{"compound": "lithium chromate(V) (Li₃CrO₄)", "space_group": "#19", "method": "r2SCAN+U", "rms displacement of Li along the a axis at 298 K [Å]": 0.125, "square root of the b-axis mean-square displacement of Li at 298 K [Å]": 0.110, "root mean square atomic displacement (Li, ∥ c, 298 K) [Å]": 0.111, "rms displacement of Cr along the a axis at 298 K [Å]": 0.079, "square root of the b-axis mean-square displacement of Cr at 298 K [Å]": 0.078, "root mean square atomic displacement (Cr, ∥ c, 298 K) [Å]": 0.079}
{"compound": "GeAsP", "space_group": "#4", "method": "r2SCAN+rVV10", "rms displacement of P along the a axis at 298 K [Å]": 0.094, "square root of the b-axis mean-square displacement of P at 298 K [Å]": 0.094, "root mean square atomic displacement (P, ∥ c, 298 K) [Å]": 0.129}
{"compound": "Al₁₀Ba₃GeO₂₀", "space_group": "#12", "method": "r2SCAN meta-GGA", "rms displacement of Ba along the a axis at 298 K [Å]": 0.080, "square root of the b-axis mean-square displacement of Ba at 298 K [Å]": 0.095, "root mean square atomic displacement (Ba, ∥ c, 298 K) [Å]": 0.092, "rms displacement of Al along the a axis at 298 K [Å]": 0.066, "square root of the b-axis mean-square displacement of Al at 298 K [Å]": 0.063, "root mean square atomic displacement (Al, ∥ c, 298 K) [Å]": 0.062}
{"compound": "magnesium zirconium nitride MgZr₂N", "space_group": "#166", "method": "r2SCAN meta-GGA", "root mean square atomic displacement (Mg, ∥ c, 298 K) [Å]": 0.086, "u_rms,⊥c(Mg, 298 K) [Å]": 0.109, "root mean square atomic displacement (Zr, ∥ c, 298 K) [Å]": 0.070, "u_rms,⊥c(Zr, 298 K) [Å]": 0.065, "root mean square atomic displacement (N, ∥ c, 298 K) [Å]": 0.080, "u_rms,⊥c(N, 298 K) [Å]": 0.071}
{"compound": "zinc vanadium oxide ZnV₃O₈", "space_group": "#45", "method": "r2SCAN+U", "rms displacement of O along the a axis at 298 K [Å]": 0.097, "square root of the b-axis mean-square displacement of O at 298 K [Å]": 0.094, "root mean square atomic displacement (O, ∥ c, 298 K) [Å]": 0.104}
{"compound": "ordered WSe₀.₅S₁.₅", "space_group": "#6", "method": "r2SCAN+rVV10", "rms displacement of S along the a axis at 298 K [Å]": 0.070, "square root of the b-axis mean-square displacement of S at 298 K [Å]": 0.070, "root mean square atomic displacement (S, ∥ c, 298 K) [Å]": 0.079}
{"compound": "yttrium silver selenide YAgSe₂", "space_group": "#19", "method": "r2SCAN meta-GGA", "rms displacement of Ag along the a axis at 298 K [Å]": 0.219, "square root of the b-axis mean-square displacement of Ag at 298 K [Å]": 0.136, "root mean square atomic displacement (Ag, ∥ c, 298 K) [Å]": 0.143, "rms displacement of Y along the a axis at 298 K [Å]": 0.098, "square root of the b-axis mean-square displacement of Y at 298 K [Å]": 0.108, "root mean square atomic displacement (Y, ∥ c, 298 K) [Å]": 0.100}
{"compound": "LiMnF4", "space_group": "P21/c", "method": "r2SCAN+U", "rms displacement of Li along the a axis at 298 K [Å]": 0.128, "square root of the b-axis mean-square displacement of Li at 298 K [Å]": 0.144, "root mean square atomic displacement (Li, ∥ c, 298 K) [Å]": 0.143, "rms displacement of Mn along the a axis at 298 K [Å]": 0.085, "square root of the b-axis mean-square displacement of Mn at 298 K [Å]": 0.080, "root mean square atomic displacement (Mn, ∥ c, 298 K) [Å]": 0.078}